DFT results

bare NiSi (010) substrate (Pnma axes, b < a, c), C atom (bonded to 3 H and Pt; C-Pt 2.11 Å) of intact adsorbed Pt(MeCp)Me3, coverage 0.89 per nm² / r2SCAN ΔSCF on r2SCAN+rVV10 geometries (remark: its lab check passed, but had no case like this; the thin slab distorts; the surface is metastable, as it has a lower form; partly dissociated, with a bond stretched by over 18%; at best metastable, as a reacted form is lower; a charge-transfer final state, so the main line may lie higher) / binding energy of the C 1s photoemission line (zero at the Fermi level, calibrated using one measured line): 283.15 eV
the gas-phase ion-pair formation e⁻ + Al(EtCp)Me2 → Al(EtCp)Me⁺ + CH3⁻ + e⁻ / r2SCAN-D4//ωB97X-D3(BJ) (remark: not checked against measurements) / 0 K thermochemical limit for the reaction: 8.12 eV
Si0.5Ge0.5(100), with OH on each dimer's Si and H on its Ge, on alternate sides of the row, band of the bend of OH bonded to Si (mixed with the motion of the slab's own bonds; Si-O stretch of OH bonded to Si; 3 modes per cell), 1.2 nm² cell / r2SCAN+rVV10 (remark: one random arrangement of the alloy) / intensity-weighted average harmonic wavenumber: 887 1/cm / harmonic vibrational frequency upon H-to-D isotopic substitution: 745 1/cm
a-Si3N4 surface bearing 4.3 NH2 groups and 4.3 NH groups per nm², reaction C5H9O2* + H2 → tBuCOOH + H* at a full inhibitor layer of pivalic acid (bound by tBuCOOH + NH2* → C5H9O2* + NH3; 3.4 per nm²), 1.16 nm² cell, gas at 10 Pa / transition-state theory on rev-vdW-DF2//r2SCAN+rVV10 (remark: r2SCAN+rVV10 missed its lab check on layers' densities and losses; a higher saddle may lie on the way; its edge-sharing tetrahedra may be unusually reactive; one patch of a glass that a learned potential made; the loss may only thin the layer; the slab has a lower form) / log10(r_net / s⁻¹) per site at 150 °C, competing reactions neglected: -20.2 / log10(r_net / s⁻¹) per site at 250 °C, competing reactions neglected: -16.0 / log10(r_net / s⁻¹) per site at 350 °C, competing reactions neglected: -13.1 / log10(r_net / s⁻¹) per site at 450 °C, competing reactions neglected: -11.1
cyclic C(CHC)CHCHCHCHCH adsorbed on the Mo(111) surface / RPBE//rev-vdW-DF2 (remark: the same calculation in rev-vdW-DF2 missed its lab check) / formation energy (reference species: CH4(g), H2(g)): 9.05 eV
theta-Al2O3, aluminum–oxygen divacancy, charge +2, spin 3/2, on the Al site with 4 O at a mean 1.77 Å and the O site with 3 Al at a mean 1.83 Å, about Cs symmetry / PBEsol on HSE06 geometries (remark: the ground state is unsure) / spin population summed over all Al atoms: -0.03 electrons / spin population summed over all O atoms: 3.03 electrons
bond scission of adsorbed CH3NHCH2 that gives CH3NHCH* and H* on tungsten (110) / RPBE//rev-vdW-DF2 / forward barrier Ea,fwd, referenced to the adsorbed reactant: 0.57 eV
amorphous indium gallium oxide with an atomic In:Ga ratio of 2:1, O atom (bonded to 3 In; 2.70 Å from the defect) at an O vacancy holding one H (charge +1; as H on metal; the missing O was bonded to 2 In and 1 Ga; nearest metals In at 2.0 Å, In at 2.1 Å, Ga at 2.8 Å, In at 3.1 Å and Ga at 3.2 Å) / DFT (r2SCAN) (remark: not checked against measurements; a learned potential made the glass; includes a lasting rearrangement of the glass; without the cell's charged background, about 0.2 eV higher per unit of positive charge; with the core hole its sign may differ) / O 1s binding energy shift in the initial-state approximation, relative to the O mean in the pristine film: 0.00 eV / initial-state O 1s core-level binding energy shift relative to the same atom in the defect-free structure: 0.04 eV
amorphous phase of In-Ga-Zn-O with 10:1:1 cation stoichiometry, O atom (bonded to 3 In at 2.06 to 2.15 Å), defect-free, quenched sample 2 / LAK on r2SCAN geometries (remark: such values missed their lab check; a learned potential made the glass) / electric quadrupole coupling constant C_Q of the O-17 nucleus: 4.63 MHz
C2 adsorbed on Ru(0001) already carrying 7.9 O adatoms per square nanometre, 1.02 nm² cell / rev-vdW-DF2 (remark: the layer rearranges into a higher form than its reference, and a lower one may exist) / shortest adsorbate-to-substrate C–Ru bond distance: 2.03 Å / C–C bond distance in the adsorbate: 1.34 Å
diamond cubic Si [Fd-3m, cubic], S substitutional paired with a Sn substitutional, net spin 1 μB at charge +1 and 0 μB at charge 0 / DD-r2SCAN (remark: such values missed their lab check) / Eem for electron capture at q = +1 (vertical, if radiative): 0.21 eV / vertical absorption energy for exciting an electron from the defect at charge 0 to the conduction band: 0.25 eV / vertical emission energy for radiative hole capture at charge state 0: 0.90 eV / vertical photoionisation energy for hole release from charge state +1: 0.94 eV
OH-terminated anatase TiO2(001) (4.7 terminal OH nm⁻²), surface O atom (bonded to Ti, and to Ti of the adsorbate; accepting an H bond from O; level with the adsorbate-free surface's top heavy atom) beside the adsorbed product of the step O-H* + Ti(NMe2)4 → O-Ti(NMe2)3* + HNMe2, coverage 0.78 per nm² / r2SCAN+rVV10 (remark: the real surface's full reconstruction is left out; the product may have lower forms) / r(O-Ti): 1.78 Å / O–Ti bond length to the adsorbate: 1.96 Å / accepted H-bond length (H···acceptor, O donor): 1.57 Å
the gas-phase dissociative ionization e⁻ + NEtMe2 → CH3N(CH2)CH2CH3⁺ + H + 2 e⁻, parent molecule: ethyldimethylamine / PBE0-D3(BJ)//ωB97X-D3(BJ) / 0 K thermochemical limit for the reaction: 9.21 eV
gaseous InH2(NMe3)⁻, singlet, anion of: dihydrido(trimethylamine)indium / ωB97X-D3(BJ) / centre-to-ligand In–H distance: 1.902 Å / In–N separation: 2.687 Å / bond angle ∠(H–In–H): 95 deg / smallest H–In–N bond angle: 81 deg / largest angle subtended at In by H and N: 82 deg
TaCl5 [C2/m, monoclinic] / rev-vdW-DF2 (remark: not checked against measurements; has imaginary modes) / heat of formation at 298 K from solid tantalum and Cl2 gas at 1 bar, with harmonic phonons: -1.500 eV/atom
gas-phase reaction AlMe3(PH3) → AlMe3 + PH3 / ωB97M(2)//PBE0-D3(BJ) (remark: this method missed its lab check) / bond dissociation enthalpy at 298 K: 39.0 kJ/mol
Ge(100)-(2×1), with one OH and one H on each dimer, and every OH on the same side of the row, reaction O-H* + WF6 → O-WF5* + HF (first ligand exchange), 1.28 nm² cell / r2SCAN+rVV10 / TS distance between the H and F atoms that become bonded: 1.08 Å / TS distance between the W and O atoms that become bonded: 1.95 Å / transition-state interatomic distance of the O–H bond broken in the reaction: 1.29 Å / transition-state interatomic distance of the W–F bond broken in the reaction: 2.19 Å / lower bound on the size of the imaginary frequency along the reaction coordinate at the TS: 558 1/cm
interstitial F in a stack of monoclinic HfO2(010) between TiN(001) electrodes with 7.5 more O per nm², 0.6 Å from the electrode's outer plane at interface 1, 9.4×10¹³ per cm² / DFT (PBEsol) (remark: one site in one model; includes a wider rearrangement of the stack; only its sign was checked against measurements) / shift in electron barrier height (positive if the EWF increases): 0.15 eV
Cu [Fm-3m, cubic], Rh_Cu-O_i pair, 108-site supercell / DFT (r2SCAN) (remark: not checked against measurements) / Eb of the most stable configuration found (Eb > 0 for attraction): -0.004 eV
the gas-phase reaction PH2(OEt) → PH3 + MeCHO / PBE0-D3(BJ) / size of the imaginary frequency along the reaction coordinate at the transition state: 1032 1/cm / breaking C-H bond length in the transition state: 1.307 Å / breaking P-O bond length in the transition state: 1.996 Å / d(P-H) of the forming bond in the transition state: 1.595 Å
gas-phase reaction SeEt2 + HF → SeEtF + C2H6 / ωB97M(2)//PBE0-D3(BJ) (remark: not checked against measurements) / heat of reaction at 298 K (ΔH, negative if exothermic): 58.5 kJ/mol
amorphous phase of In-Ga-Zn-O with 1:2:1 cation stoichiometry, O atom (bonded to 1 In, 1 Ga and 1 Zn; to 2 In, 1 Ga and 1 Zn without the defect; 2.92 Å from the defect) at an O vacancy holding one H (charge -1; as H on metal; the missing O was bonded to 1 In and 2 Ga; nearest metals In at 1.6 Å, Ga at 1.7 Å, Ga at 2.0 Å, Zn at 3.4 Å and In at 3.8 Å) / LAK on r2SCAN geometries (remark: such values missed their lab check; a learned potential made the glass; metals trap two of the electrons, and in HSE06 such forms are almost never as stable as charge +1) / electric quadrupole coupling constant C_Q of the O-17 nucleus: -3.65 MHz
gaseous MoSF, name: fluorosulfidomolybdenum / binary-encounter-Bethe (BEB) theory on Hartree-Fock orbitals with an ωB97M-V threshold (remark: not checked against measurements; Hartree-Fock's electronic state may differ from DFT's) / total ionization cross section at an incident electron energy of 10 eV: 0.144 Å² / total ionization cross section at an incident electron energy of 12 eV: 0.520 Å² / total ionization cross section at an incident electron energy of 15 eV: 1.76 Å² / total ionization cross section at an incident electron energy of 20 eV: 3.73 Å² / total ionization cross section at an incident electron energy of 30 eV: 6.35 Å² / total ionization cross section at an incident electron energy of 50 eV: 8.36 Å²
reaction AlH3(N(CH3)3)* → AlH3* + N(CH3)3* on Al-terminated θ-CuAl2(001) precovered with 2.2 acac per nm², 1.83 nm² cell, acac: acetylacetonate / RPBE//rev-vdW-DF2 (remark: the layer has a lower arrangement that the search missed; the surface itself rearranges; the layer rearranges into a higher form than its reference, and a lower one may exist; only an estimate, as no saddle converged; the clean surface's cell may differ in width) / coverage-induced shift of the transition-state energy from its clean-surface value, both relative to the gas phase: 1.24 eV